DFT results

| formula | case | method | remark | result |
|---|---|---|---|---|
| wurtzite gallium mononitride | (As_N + Mn_Ga) complex, charge +2, spin 1, about C3v symmetry, nucleus: Ga with 3 N at 1.92 Å and 1 As at 2.32 Å, 3.8 Å from the atom with the most spin, mean of 3 alike | DD-PBE0 on HSE06 geometries | - | nuclear quadrupole coupling constant (NQCC) of gallium-69 24.6 MHz; spin density integrated over the atom's Voronoi cell 0.004 electrons |
| beta-gallium sesquioxide | (V_O + V_O) complex, charge +1, spin 1/2, on the O site with 3 Ga at a mean 1.91 Å and the O site with 3 Ga at a mean 1.87 Å, about C1 symmetry, nucleus: Ga with 5 O at 1.90 to 2.03 Å, 3.57 Å from the atom with the most spin | HSE06 | this charge is never the stable one | nuclear quadrupole coupling constant (NQCC) of gallium-69 30.0 MHz; EFG asymmetry (Vxx − Vyy)/Vzz 0.22; spin density integrated over the atom's Voronoi cell 0.095 electrons; net s-electron spin within the atom's projector augmented-wave sphere 0.010 electrons; PAW-sphere p spin population of the atom 0.013 electrons; atomic d spin population ρd (PAW sphere) 0.006 electrons |